DFT results

compound, symmetry, functional, real dielectric function ε1(633 nm), imaginary part of the relative permittivity at 633 nm
Y6SbAs3P2, #12, r2SCAN, 8.1, 10